Calculated properties

- the reaction Ru(CH2CHCH2)2* + O* → Ru(CH2CHCH2)(CH2CCH2)* + OH* on Ru(0001): optB88-vdW//rev-vdW-DF2 (remark: this method puts whole depositions too far uphill) energy of reaction with all species adsorbed separately 0.37 eV